First-principles data

bridgmanite (MgSiO₃), electrons in the conduction band by HSE06 + SOC => thermopower S with 1e+18 carriers/cm³ at 900 K -530 μV K⁻¹, thermopower S with 1e+19 carriers/cm³ at 900 K -333 μV K⁻¹, thermopower S with 1e+20 carriers/cm³ at 900 K -152 μV K⁻¹
cesium copper zirconium selenide (CsCuZrSe₃) in #63, p-type conduction by HSE06 + SOC => thermopower S with 1e+18 carriers/cm³ at 300 K 440 μV K⁻¹, thermopower S with 1e+19 carriers/cm³ at 300 K 249 μV K⁻¹, thermopower S with 1e+20 carriers/cm³ at 300 K 91 μV K⁻¹, thermopower S with 1e+21 carriers/cm³ at 300 K 27 μV K⁻¹
α-WB in I41/amd by r2SCAN => temperature coefficient of resistivity at 300 K 0.40 % per K, electrical resistivity at 77 K 1.9 μΩ·cm, resistivity of a 8 nm nanowire along the most favorable of the three axes at 300 K 25 μΩ·cm, current-weighted carrier mean free path ℓ (300 K) 7.6 nm, τ_Drude (300 K) 9.3 fs, electronic thermal conductivity from the Wiedemann–Franz law at 300 K 49 W/m-K
vanadium rhodium arsenide (VRhAs) in #62 by r2SCAN (remark: without LO-TO splitting) => top zone-centre optical mode 300 cm-1
monoclinic GeAs in C2/m by r2SCAN + SOC (remark: The undoped crystal's own electrons and holes change the coefficient by 10 μV/K or more up to 10¹⁹ per cm³ at 900 K, and the second set's often at heavier doping and lower temperature too. Those values hang on the gap, and on giving electrons and holes the same relaxation time. r2SCAN usually makes a gap too narrow. HSE06 gives these bands a gap of 0.93 eV) => intrinsic thermopower along the most conductive direction at 600 K 196 μV K⁻¹, intrinsic thermopower along the most conductive direction at 900 K 169 μV K⁻¹, Seebeck coefficient α without doping (second most conductive axis, T = 600 K) -233 μV K⁻¹, Seebeck coefficient α without doping (second most conductive axis, T = 900 K) -141 μV K⁻¹, thermoelectric power of the undoped crystal along its least conducting principal axis at 600 K -691 μV K⁻¹, thermoelectric power of the undoped crystal along its least conducting principal axis at 900 K -556 μV K⁻¹
magnesium zinc chromium oxide (Mg₁₄ZnCrO₁₆) in #47 by r2SCAN+U (remark: without LO-TO splitting) => top zone-centre optical mode 635 cm-1
rubidium copper oxide (RbCuO) in #139 by r2SCAN + SOC (remark: The undoped crystal's own electrons and holes change the coefficient by 10 μV/K or more up to 10¹⁸ per cm³ at 900 K, and the second set's often at heavier doping and lower temperature too. Those values hang on the gap, and on giving electrons and holes the same relaxation time. r2SCAN usually makes a gap too narrow; The holes are so heavy that they may hop rather than move in bands, which the calculation assumes) => intrinsic electrical conductivity divided by the relaxation time at 900 K 0.0016 ×10¹⁸ per Ω m s
lanthanum magnesium niobium nitride (LaMg₂NbN₄) in #31, at 600 K by r2SCAN => median v_g of heat-carrying phonons along the κ_max direction 2.8 km s⁻¹, median lifetime of heat-carrying phonons along the direction of highest thermal conductivity 13 ps
chromium nitride (CrN₂) in #187 by HSE06 + SOC => Seebeck coefficient along a at zero doping and T = 300 K 69 μV K⁻¹, Seebeck coefficient along a at zero doping and T = 600 K 26 μV K⁻¹, Seebeck coefficient along a at zero doping and T = 900 K 7 μV K⁻¹, intrinsic c-axis thermopower at 300 K 345 μV K⁻¹, intrinsic c-axis thermopower at 600 K 232 μV K⁻¹, intrinsic c-axis thermopower at 900 K 204 μV K⁻¹
Ti₅CN₄ in #166 by r2SCAN => bulk resistivity at room temperature 19.0 μΩ·cm
Cd2SnSiAs4 in I-4, at 600 K by r2SCAN+rVV10 => phonon thermal conductivity 2.6 W/m-K, phonon thermal conductivity of the isotopically pure crystal 2.6 W/m-K, lattice thermal conductivity including grain-boundary scattering (100 nm grains) 1.5 W/m-K, phonon thermal diffusivity 1.7 mm²/s, isochoric volumetric heat capacity 1.58 MJ/(m³ K), heat-capacity-weighted anharmonic linewidth (% of frequency) 3.0
iron vanadium fluoride (FeVF₆) in #148 by r2SCAN+U => ΔE_f -2.91 eV/atom
strontium manganese antimonide (SrMn₂Sb₂) in #164 by r2SCAN+rVV10 => root-mean-square displacement of strontium along the c axis at 298 K 0.103 Å, rms vibrational amplitude of strontium in a direction perpendicular to c at 298 K 0.106 Å, root-mean-square displacement of manganese along the c axis at 298 K 0.103 Å, rms vibrational amplitude of manganese in a direction perpendicular to c at 298 K 0.111 Å, root-mean-square displacement of antimony along the c axis at 298 K 0.095 Å, rms vibrational amplitude of antimony in a direction perpendicular to c at 298 K 0.101 Å
AuSbO4 in Cc by r2SCAN => mean force-constant self-term for Au 435 N/m, mean force-constant self-term for Sb 480 N/m, mean force-constant self-term for O 232 N/m
silver indium fluoride (Ag₃InF₇) in #8 by HSE06 => clamped-ion dielectric permittivity ε(∞) 6.19, optical index n 2.49, birefringence Δn 1.676, normal-incidence reflectivity from ε_∞ 0.182, electronic part of the polarisability (α_el) 23.8 Å³ per formula unit
Nb₂CS MAX phase in #194 by r2SCAN => ΔE_f -0.94 eV/atom
MnP₂O₇ in #2, at 300 K by r2SCAN+U => cutoff frequency for 50% of the phonon heat transport in 100 nm grains 119 cm-1, cutoff frequency for 90% of the phonon heat transport in 100 nm grains 323 cm-1
Zn2SeS in P-4m2 by r2SCAN => highest longitudinal-optic (LO) polar mode frequency 321 cm-1
aluminum chromium vanadium oxide (AlCr₂VO₆) in #146, at 600 K by r2SCAN+U => median phonon mean free path for heat conduction 26 nm, median group velocity of heat-carrying phonons 4.8 km s⁻¹, median relaxation time τ of the heat carriers 4.6 ps
ordered BeSnAs₀.₅P₁.₅ in #5 by r2SCAN => second-order elastic constant C44 66.0 GPa, second-order elastic constant C55 48.2 GPa, second-order elastic constant C66 65.4 GPa, second-order elastic constant C15 -12.3 GPa, second-order elastic constant C25 -0.9 GPa, second-order elastic constant C35 12.3 GPa
bismuth nickel zirconium oxide (Bi₂NiZrO₆) in #14, at 300 K by r2SCAN+U => median phonon mean free path for heat conduction 2.6 nm, median group velocity of heat-carrying phonons 1.9 km s⁻¹, median relaxation time τ of the heat carriers 2.3 ps
Zr₂AsPS₂ in #44, zirconium 3d5/2 core state by HSE06 => binding energy with respect to E_F 178.82 eV
Cu2InAlSeS3 in P1 by r2SCAN => maximum thickness-shear electromechanical coupling coefficient k² 1.3 %, thin-film piezo coefficient e31f (max.) 0.22 C/m², highest piezoelectric harvester figure of merit 0.5 GPa
defect chalcopyrite CdGa₂Se₄ by r2SCAN and r2SCAN+rVV10 (remark: signs depend on the cell's orientation) => ionic contribution to the clamped EO tensor element r41 0.81 pm/V, ionic contribution to the clamped EO tensor element r63 0.09 pm/V, ionic contribution to the clamped EO tensor element r13 0.05 pm/V, ionic contribution to the clamped EO tensor element r51 -0.01 pm/V
rubidium nickel sulfide (Rb₂Ni₃S₄) in #69, at 300 K by r2SCAN => phonon thermal conductivity 3.1 W/m-K, phonon thermal conductivity of the isotopically pure crystal 3.2 W/m-K, lattice thermal conductivity including grain-boundary scattering (100 nm grains) 2.6 W/m-K, phonon thermal diffusivity 1.8 mm²/s, isochoric volumetric heat capacity 1.68 MJ/(m³ K), heat-capacity-weighted anharmonic linewidth (% of frequency) 1.3
C₆H₄CuN₅ in #2, p-type conduction by HSE06 + SOC (remark: The holes are so heavy that they may hop rather than move in bands, which the calculation assumes) => thermopower S with 1e+18 carriers/cm³ at 900 K 800 μV K⁻¹, thermopower S with 1e+19 carriers/cm³ at 900 K 602 μV K⁻¹, thermopower S with 1e+20 carriers/cm³ at 900 K 403 μV K⁻¹, thermopower S with 1e+21 carriers/cm³ at 900 K 202 μV K⁻¹
magnesium platinum oxide (MgPtO₃) in #161, p-type conduction by HSE06 + SOC => thermopower S with 1e+18 carriers/cm³ at 300 K 690 μV K⁻¹, thermopower S with 1e+19 carriers/cm³ at 300 K 492 μV K⁻¹, thermopower S with 1e+20 carriers/cm³ at 300 K 296 μV K⁻¹, thermopower S with 1e+21 carriers/cm³ at 300 K 121 μV K⁻¹
Mg₆Ge₂Si in #71 by r2SCAN + SOC (remark: The undoped crystal's own electrons and holes change the coefficient by 10 μV/K or more up to 10¹⁹ per cm³ at 600 K and up to 10²⁰ at 900 K, and the second set's often at heavier doping and lower temperature too. Those values, of which some even have their sign reversed, hang on the gap, and on giving electrons and holes the same relaxation time. r2SCAN usually makes a gap too narrow. HSE06 gives these bands a gap of 0.47 eV) => Seebeck coefficient along a at zero doping and T = 300 K -157 μV K⁻¹, Seebeck coefficient along a at zero doping and T = 600 K -63 μV K⁻¹, Seebeck coefficient along a at zero doping and T = 900 K -39 μV K⁻¹, thermoelectric power of the undoped crystal parallel to the b axis at 300 K -175 μV K⁻¹, thermoelectric power of the undoped crystal parallel to the b axis at 600 K -68 μV K⁻¹, thermoelectric power of the undoped crystal parallel to the b axis at 900 K -42 μV K⁻¹
K₂ZnP₄O₁₂ in #9 by r2SCAN => second-order elastic constant C46 2.3 GPa
InPO₄·H₂O in #2, p-type conduction by HSE06 + SOC (remark: The holes are so heavy that they may hop rather than move in bands, which the calculation assumes) => peak thermoelectric power factor per relaxation time at 300 K 11 ×10¹⁰ W/(m K² s), peak thermoelectric power factor per relaxation time at 600 K 13 ×10¹⁰ W/(m K² s), peak thermoelectric power factor per relaxation time at 900 K 13 ×10¹⁰ W/(m K² s)
Pt₂CuIn intermetallic in #123 by r2SCAN => energy of the highest-frequency phonon mode 27 meV
LaMnOSe₂ in #12, at 300 K by r2SCAN => cutoff frequency for 50% of the phonon heat transport in 100 nm grains 68 cm-1, cutoff frequency for 90% of the phonon heat transport in 100 nm grains 138 cm-1